Simulation summary

1. tetragonal Ca1 Co1 Mg30 O32 (space group P4/mmm, #123): r²SCAN+U shifted to the HSE06 gap refractive index extrapolated to infinite wavelength 1.70, high-frequency dielectric constant ε∞ 2.89, 589 nm refractive index 1.72, optical anisotropy Δn in the long-wavelength limit 0.003, birefringence at 589 nm 0.003, Vd 65
2. C7H7N3 (space group Pca21): r²SCAN+rVV10 shifted to the HSE06 gap refractive index extrapolated to infinite wavelength 1.89, high-frequency dielectric constant ε∞ 3.59, 589 nm refractive index 2.00, optical anisotropy Δn in the long-wavelength limit 0.525, birefringence at 589 nm 0.649, Vd 10
3. monoclinic O12 P2 Se1 Ti2 (space group Cc, #9): r²SCAN shifted to the HSE06 gap refractive index extrapolated to infinite wavelength 1.84, high-frequency dielectric constant ε∞ 3.37, 589 nm refractive index 1.89, optical anisotropy Δn in the long-wavelength limit 0.038, birefringence at 589 nm 0.045, Vd 21
4. Nd4V5Si4O22 (space group P-1): r²SCAN+U shifted to the HSE06 gap refractive index extrapolated to infinite wavelength 2.32, high-frequency dielectric constant ε∞ 5.39, 589 nm refractive index 1.87, optical anisotropy Δn in the long-wavelength limit 0.587, birefringence at 589 nm 0.307, E_onset (direct absorption, α = 1/μm) 1.28 eV
5. tetragonal Br4 Cs5 H1 (space group I4/mmm, #139): r²SCAN+rVV10 shifted to the HSE06 gap refractive index extrapolated to infinite wavelength 1.63, high-frequency dielectric constant ε∞ 2.64, 589 nm refractive index 1.66, optical anisotropy Δn in the long-wavelength limit 0.003, birefringence at 589 nm 0.006, Vd 28
6. rhombohedral Ca1 Eu2 O8 V2 (space group R-3m, #166): r²SCAN shifted to the HSE06 gap refractive index extrapolated to infinite wavelength 2.48, high-frequency dielectric constant ε∞ 6.17, 589 nm refractive index 2.62, optical anisotropy Δn in the long-wavelength limit 0.419, birefringence at 589 nm 0.894, E_onset (direct absorption, α = 1/μm) 1.66 eV
7. K7BaLu2B15O30 (space group R32): r²SCAN shifted to the HSE06 gap refractive index extrapolated to infinite wavelength 1.55, high-frequency dielectric constant ε∞ 2.39, 589 nm refractive index 1.56, optical anisotropy Δn in the long-wavelength limit 0.008, birefringence at 589 nm 0.008, Vd 72
8. AcSbF8 (space group P21/m): r²SCAN shifted to the HSE06 gap refractive index extrapolated to infinite wavelength 1.46, high-frequency dielectric constant ε∞ 2.15, 589 nm refractive index 1.47, optical anisotropy Δn in the long-wavelength limit 0.018, birefringence at 589 nm 0.019, Vd 84
9. double perovskite Cs₂NaCeCl₆: r²SCAN+U shifted to the HSE06 gap refractive index extrapolated to infinite wavelength 1.58, high-frequency dielectric constant ε∞ 2.49, 589 nm refractive index 1.59, Vd 63, E_onset (direct absorption, α = 1/μm) 6.16 eV, calculated onset energy in excess of the band gap Eg 1.33 eV
10. rhombohedral Ag7 F31 Hf6 (space group R-3, #148): r²SCAN shifted to the HSE06 gap refractive index extrapolated to infinite wavelength 1.65, high-frequency dielectric constant ε∞ 2.73, 589 nm refractive index 1.67, optical anisotropy Δn in the long-wavelength limit 0.007, birefringence at 589 nm 0.008, Vd 72
11. monoclinic Bi2 S4 Sn1 (space group C2/m, #12): r²SCAN+rVV10 shifted to the HSE06 gap refractive index extrapolated to infinite wavelength 3.93, high-frequency dielectric constant ε∞ 15.4, 589 nm refractive index 4.38, optical anisotropy Δn in the long-wavelength limit 0.579, birefringence at 589 nm 1.078, E_onset (direct absorption, α = 1/μm) 1.24 eV
12. cubic cesium antimonide: r²SCAN+rVV10 shifted to the HSE06 gap refractive index extrapolated to infinite wavelength 2.62, high-frequency dielectric constant ε∞ 6.89, 589 nm refractive index 3.68, E_onset (direct absorption, α = 1/μm) 1.77 eV, calculated onset energy in excess of the band gap Eg 0.27 eV, E_onset (direct absorption, α = 10/μm) 2.09 eV [measured: Cs3Sb (phase not stated): refractive index 3.81 (at 650 nm)]
13. NpI4Cl (space group I4/m): r²SCAN+rVV10 shifted to the HSE06 gap refractive index extrapolated to infinite wavelength 2.91, high-frequency dielectric constant ε∞ 8.48, 589 nm refractive index 2.09, optical anisotropy Δn in the long-wavelength limit 0.874, birefringence at 589 nm 0.101, E_onset (direct absorption, α = 1/μm) 0.75 eV
14. trigonal O8 S2 Sn1 Sr1 (space group P-3, #147): r²SCAN shifted to the HSE06 gap refractive index extrapolated to infinite wavelength 1.72, high-frequency dielectric constant ε∞ 2.94, 589 nm refractive index 1.75, optical anisotropy Δn in the long-wavelength limit 0.050, birefringence at 589 nm 0.048, Vd 34
15. RbPrSe2 (space group R-3m): r²SCAN+rVV10 shifted to the HSE06 gap refractive index extrapolated to infinite wavelength 2.27, high-frequency dielectric constant ε∞ 5.15, 589 nm refractive index 2.43, optical anisotropy Δn in the long-wavelength limit 0.123, birefringence at 589 nm 0.172, Vd 9.8
16. KSb(SO4)2 (space group P21/c): r²SCAN shifted to the HSE06 gap refractive index extrapolated to infinite wavelength 1.69, high-frequency dielectric constant ε∞ 2.86, 589 nm refractive index 1.71, optical anisotropy Δn in the long-wavelength limit 0.063, birefringence at 589 nm 0.068, Vd 49
17. triclinic Ag1 O4 Ru1 (space group P-1, #2): r²SCAN shifted to the HSE06 gap refractive index extrapolated to infinite wavelength 3.67, high-frequency dielectric constant ε∞ 13.5, 589 nm refractive index 2.74, optical anisotropy Δn in the long-wavelength limit 1.075, birefringence at 589 nm 1.837, E_onset (direct absorption, α = 1/μm) 1.31 eV
18. tetragonal B1 K2 N2 Rb1 (space group I4/mmm, #139): r²SCAN shifted to the HSE06 gap refractive index extrapolated to infinite wavelength 1.78, high-frequency dielectric constant ε∞ 3.18, 589 nm refractive index 1.83, optical anisotropy Δn in the long-wavelength limit 0.145, birefringence at 589 nm 0.163, E_onset (direct absorption, α = 1/μm) 3.55 eV
19. monoclinic Hf1 Na2 Ni1 O4 (space group P2/m, #10): r²SCAN+U shifted to the HSE06 gap refractive index extrapolated to infinite wavelength 1.87, high-frequency dielectric constant ε∞ 3.51, 589 nm refractive index 1.90, optical anisotropy Δn in the long-wavelength limit 0.104, birefringence at 589 nm 0.114, Vd 40
20. monoclinic C₈H₂₀N₂O₉ (space group C2/c, #15): r²SCAN+rVV10 shifted to the HSE06 gap refractive index extrapolated to infinite wavelength 1.52, high-frequency dielectric constant ε∞ 2.31, 589 nm refractive index 1.53, optical anisotropy Δn in the long-wavelength limit 0.169, birefringence at 589 nm 0.179, Vd 61
21. tetragonal O4 Rb2 Sb1 Tl1 (space group I-4, #82): r²SCAN shifted to the HSE06 gap refractive index extrapolated to infinite wavelength 1.85, high-frequency dielectric constant ε∞ 3.42, 589 nm refractive index 1.92, optical anisotropy Δn in the long-wavelength limit 0.054, birefringence at 589 nm 0.062, Vd 14
22. monoclinic Li1 Np1 Rb1 Se3 (space group P2₁/m, #11): r²SCAN+rVV10 shifted to the HSE06 gap refractive index extrapolated to infinite wavelength 2.26, high-frequency dielectric constant ε∞ 5.13, 589 nm refractive index 2.50, optical anisotropy Δn in the long-wavelength limit 0.232, birefringence at 589 nm 0.422, E_onset (direct absorption, α = 1/μm) 2.21 eV
23. Sr3FeTa2O9 (space group C2/m): r²SCAN+U shifted to the HSE06 gap refractive index extrapolated to infinite wavelength 2.10, high-frequency dielectric constant ε∞ 4.39, 589 nm refractive index 2.19, optical anisotropy Δn in the long-wavelength limit 0.033, birefringence at 589 nm 0.067, E_onset (direct absorption, α = 1/μm) 2.47 eV
24. orthorhombic Cl2 F2 Fe1 (space group Cmmm, #65): r²SCAN+U+rVV10 shifted to the HSE06 gap refractive index extrapolated to infinite wavelength 2.75, high-frequency dielectric constant ε∞ 7.56, optical anisotropy Δn in the long-wavelength limit 2.435, birefringence at 589 nm 6.868, E_onset (direct absorption, α = 1/μm) 1.82 eV, calculated onset energy in excess of the band gap Eg 0.04 eV
25. orthorhombic Cu1 Pr1 Se3 Sr1 (space group Pnma, #62): r²SCAN+rVV10 shifted to the HSE06 gap refractive index extrapolated to infinite wavelength 2.60, high-frequency dielectric constant ε∞ 6.75, 589 nm refractive index 2.87, optical anisotropy Δn in the long-wavelength limit 0.084, birefringence at 589 nm 0.044, E_onset (direct absorption, α = 1/μm) 2.27 eV
26. triclinic C₁₆H₁₆Cl₂N₂O₃ (space group P-1, #2): r²SCAN+rVV10 shifted to the HSE06 gap refractive index extrapolated to infinite wavelength 1.84, high-frequency dielectric constant ε∞ 3.40, 589 nm refractive index 1.94, optical anisotropy Δn in the long-wavelength limit 0.602, birefringence at 589 nm 0.770, E_onset (direct absorption, α = 1/μm) 3.60 eV
27. orthorhombic Cd1 Rb1 Se3 Sm1 (space group Cmcm, #63): r²SCAN+rVV10 shifted to the HSE06 gap refractive index extrapolated to infinite wavelength 2.34, high-frequency dielectric constant ε∞ 5.46, 589 nm refractive index 2.49, optical anisotropy Δn in the long-wavelength limit 0.115, birefringence at 589 nm 0.148, Vd 10
28. monoclinic cesium diuranate (space group C2/m, #12): r²SCAN shifted to the HSE06 gap refractive index extrapolated to infinite wavelength 1.88, high-frequency dielectric constant ε∞ 3.55, 589 nm refractive index 1.93, optical anisotropy Δn in the long-wavelength limit 0.103, birefringence at 589 nm 0.100, Vd 23
29. hexagonal Ba3 Fe2 O9 W1 (space group P6₃mc, #186): r²SCAN+U shifted to the HSE06 gap refractive index extrapolated to infinite wavelength 2.16, high-frequency dielectric constant ε∞ 4.69, 589 nm refractive index 2.24, optical anisotropy Δn in the long-wavelength limit 0.001, birefringence at 589 nm 0.000, Vd 20
30. Rb2LiPS4 (space group Fddd): r²SCAN+rVV10 shifted to the HSE06 gap refractive index extrapolated to infinite wavelength 1.91, high-frequency dielectric constant ε∞ 3.65, 589 nm refractive index 1.96, optical anisotropy Δn in the long-wavelength limit 0.025, birefringence at 589 nm 0.027, Vd 25
31. triclinic neodymium orthoborate: r²SCAN shifted to the HSE06 gap refractive index extrapolated to infinite wavelength 1.81, high-frequency dielectric constant ε∞ 3.29, 589 nm refractive index 1.83, optical anisotropy Δn in the long-wavelength limit 0.105, birefringence at 589 nm 0.109, Vd 57 [measured: NdBO3 (Pnma): refractive index 1.903 (at 589 nm, greatest principal value)]
32. orthorhombic Bi1 Cr1 O4 (space group Cmmm, #65): r²SCAN+U shifted to the HSE06 gap refractive index extrapolated to infinite wavelength 2.40, high-frequency dielectric constant ε∞ 5.78, 589 nm refractive index 2.62, optical anisotropy Δn in the long-wavelength limit 0.185, birefringence at 589 nm 0.213, E_onset (direct absorption, α = 1/μm) 2.47 eV